DFT results

With ωB97X-D3(BJ), we obtain for the transition state for gas-phase ligand exchange between HfI4 and Al(CH3)3 to give Hf(CH3)I3 and Al(CH3)2I (step 2 of 2 on the singlet surface) a modulus of the imaginary frequency ω‡ of 56 cm^-1 and a Hirshfeld fragment charge (first reactant) of -0.05 e.
Calculations on YMgIn (No. 189) (geometry optimized at the r²SCAN level) with PBEsol + Boltzmann transport with a constant relaxation time (remark: the same calculation in r2SCAN missed its lab check on Hall coefficients for a constant mean free path; the mean Hall coefficient's sign depends on the scattering that is assumed; so anisotropic that a polycrystal's value can lie far from the mean) yield an ordinary Hall coefficient for B ∥ a and ω_cτ ≪ 1 at 295 K (R_H < 0 for electrons) of -17.7 ×10⁻¹⁰ m³/C, a 295 K low-field ordinary Hall coefficient (B along c, electrons negative, holes positive) of 73.0 ×10⁻¹⁰ m³/C and a directional mean of the ordinary Hall coefficient for ω_cτ ≪ 1 at 295 K (R_H < 0 for electrons) of 12.6 ×10⁻¹⁰ m³/C.